DFT results

compound; symmetry; case; method; remark; result
polar o-ZrO2 with 6.25% of the cations replaced by Ga and 1.56% of the O sites left vacant as compensation; -; (001) film, 0% biaxial strain, Zr30Ga2O63 SQS cell, homogeneous polarization switching with polar and spacer layers interchanged; PBEsol; not checked against measurements; "switching barrier 26.4 meV per formula unit; energy of the reversed state relative to the start, with the dopants left in place 20.8 meV per formula unit; spontaneous polarization (half the charge switched along c) 43.0 μC/cm²"
β-trisilicon tetranitride; P63/m, No. 176; interstitial Au atom (Au_i), +1 charge state, 1 × 10²⁰ defects per cm³, excluding scattering by free carriers, isotropic average; r²SCAN + T-matrix and Boltzmann transport; "this method missed its lab check on dopants that give free carriers; the defect's scattering is probably a little low; this method makes the pure crystal's conductivity far too high"; "lattice thermal conductivity at 300 K (free paths limited by boundaries to 20 nm) 22.6 W/(m K); lattice thermal conductivity at 300 K (free paths limited by boundaries to 100 nm) 53.0 W/(m K); lattice thermal conductivity at 300 K (free paths limited by boundaries to 1000 nm) 91.6 W/(m K)"
MgZnO2, Pmc2₁ phase, with 12.5% of Zn replaced by W (2.6 × 10^21 cm^-3); -; ordered alloy host, neutral dopants in a periodic supercell, lattice fixed at undoped r2SCAN values, Cs site, without spin-orbit coupling; r²SCAN; "not checked against measurements; the host is distorted throughout the cell; another form is close in energy, and other methods may prefer it; the conduction band edge is ill-defined"; "shift on doping of the lowest level into which the conduction band edge splits (majority spin) -1.558 eV; spectral weight of the lowest level into which the conduction band edge splits (majority spin) 33 %; shift on doping of the second-lowest level into which the conduction band edge splits (majority spin) -0.112 eV; spectral weight of the second-lowest level into which the conduction band edge splits (majority spin) 8 %; shift on doping of the third-lowest level into which the conduction band edge splits (majority spin) 1.481 eV; spectral weight of the third-lowest level into which the conduction band edge splits (majority spin) 42 %"
amorphous In-Ga-Zn oxide (In:Ga:Zn = 1:3:6); -; "O atom (bonded to 1 Ga and 2 Zn; to 1 Ga and 3 Zn without the defect; 2.72 Å from the defect) at an O vacancy holding one H (charge -1; as H on metal; the missing O was bonded to 1 Ga and 3 Zn; nearest metals Zn at 1.7 Å, Ga at 1.8 Å, Zn at 2.1 Å, Zn at 2.1 Å and Ga at 3.4 Å)"; r²SCAN; "not checked against measurements; a learned potential made the glass; it may ionize in a larger cell; metals trap two of the electrons, and in HSE06 such forms are almost never as stable as charge +1; without the cell's charged background, about 0.2 eV higher per unit of positive charge; with the core hole its sign may differ"; "initial-state O 1s binding-energy shift (relative to its element's mean in the defect-free film) -0.34 eV; initial-state O 1s binding-energy shift (relative to the same atom without the defect) -0.41 eV"
bare β-Ga2O3(010); -; "etch step *OH + *OH → *O + H2O(g) (H2O forming from OH and a neighbouring OH; once the site has reacted with 2 HF), 1.37 nm² cell"; r²SCAN+rVV10; "not checked against measurements; a better way to the gas may need less; a higher saddle may lie on the way; the initial surface may have a lower form; the saddle covers only a later part of the step; the surface is metastable, as it has a lower form"; overall barrier (largest rise from any state to a later one, desorption included) 2.88 eV
the reaction 2 Ni(iPr-amd)2(g) + 4 [Al(CH3)2Cl]2(g) → Ni2Al3(s) + 4 Al(iPr-amd)Cl2(g) + Al(CH3)3(g) + 13 CH3(g); -; iPr-amd: N,N'-diisopropylacetamidinate; optB88-vdW//rev-vdW-DF2; this method missed its lab check, putting depositions too far uphill; "electronic reaction energy 17.05 eV; reaction free energy with each gas at 1 bar (200 °C) 7.37 eV; reaction free energy with each gas at 1 bar (300 °C) 5.63 eV; reaction free energy with each gas at 1 bar (400 °C) 3.92 eV"
Ru(EtCp)2 adsorbed on fluorinated monoclinic HfO2(001), with 7.6 bridging F per nm²; -; coverage 0.95 × 10¹⁴ cm⁻², molecular state; HSE06-D3//r²SCAN+rVV10; "not checked against measurements; one of several forms of this termination; the surface is metastable, as it has a lower form"; adsorption energy (negative if bound) -1.16 eV
zinc-blende InP; F-43m; Ga on P's site, charge 0, spin 1, about C3v symmetry, nucleus: P with 4 In at 2.53 to 2.56 Å, 4.34 Å from the atom with the most spin, mean of 3 alike; r²SCAN on HSE06 geometries; "the ground state is unsure; the isotropic part lacks core polarization"; "isotropic ³¹P hyperfine coupling a 10.6 MHz; axial ³¹P hyperfine coupling b (A∥ = a + 2b) 5.29 MHz"
zirconium(IV) silicate; I41/amd, No. 141; F–Y complex (FO–YZr), energetically preferred configuration in each charge state; HSE06; not checked against measurements; "change in formation energy at a hydrostatic volume change of -1.5% (charge 0) 174 meV; change in formation energy at a hydrostatic volume change of +1.5% (charge 0) -173 meV; change in formation energy at -2% biaxial strain in the (001) plane (charge 0) 285 meV; change in formation energy at +2% biaxial strain in the (001) plane (charge 0) -248 meV; change in formation energy at -1% strain under uniaxial stress along [100] in the most favourable orientation (charge 0) 50 meV; change in formation energy at +1% strain under uniaxial stress along [100] in the most favourable orientation (charge 0) -78 meV"
C-substituted GaSb (F-43m, Sb-site dopant fraction 6.25%, dopant concentration 1.1×10²¹ cm⁻³); -; ordered neutral dopants, r2SCAN+rVV10 lattice parameters of the pristine host, spin-orbit coupling neglected; TASK on r²SCAN geometries; not checked against measurements; computed band gap of the undoped host 0.889 eV
Q³ α-cristobalite SiO2(101) surface (4.9 SiOH nm⁻²); -; band of the torsion of OH bonded to Hf (one mode per cell) at the reacting site after the step O-Hf(OMe)3* + H2O → O-Hf(OH)(OMe)2* + MeOH (earlier: Hf(OMe)4 monomer binds at O-H and loses OMe as MeOH), lateral cell size 1.6 nm²; r²SCAN+rVV10; "not checked against measurements; the product may have lower forms; less sure, as it couples to atoms that were held"; infrared intensity (per cell, field normal to the surface) 32 km/mol
In-Ga-Zn oxide (amorphous, 1:1:4 metal atomic ratio); -; "O atom (neighbours Zn at 1.86 Å (which has 2 O), Zn at 1.94 Å (4 O), In at 2.06 Å (5 O); 3.39 Å from the defect) at an O vacancy holding one H (charge -1; as H on metal; the missing O was bonded to 1 In and 3 Zn; nearest metals Zn at 1.7 Å, Zn at 1.9 Å, Zn at 2.0 Å, In at 2.4 Å and Zn at 3.6 Å)"; r²SCAN; "such values missed their lab check; a learned potential made the glass; it may ionize in a larger cell; metals trap two of the electrons, and in HSE06 such forms are almost never as stable as charge +1; includes a lasting rearrangement of the glass"; "quadrupole coupling C_Q of ¹⁷O 4.46 MHz; field-gradient asymmetry η 0.67"